HSE06 hybrid DFT gives a substitutional Li impurity at the Ga site adjacent to H at an interstitial site in monoclinic Ga2O3 (charge 0, spin 1/2, on the Ga site with 4 O at a mean 1.84 Å, about C1 symmetry, nucleus: Ga with 4 O at 1.82 to 1.86 Å, 3.3 Å from the atom with the most spin) (remark: the isotropic part lacks core polarization) an isotropic hf interaction constant a of ⁶⁹Ga of -16.1 MHz and a Ga-69 dipolar hyperfine constant A_dip (A∥ = A_iso + 2A_dip) of 0.48 MHz.